Computed values

1. reaction ScI3* + SiH3* → ScI2* + SiH3I* on Sc/Si-terminated ScSi(010) (axes c < a < b): RPBE//rev-vdW-DF2 (remark: the barrier may be too low, as DFT didn't follow the whole path; the path's real top is probably higher; only an estimate, as no saddle converged; the top lies below the separated reactants or products) activation energy E_a (reference: reactants adsorbed separately) 1.34 eV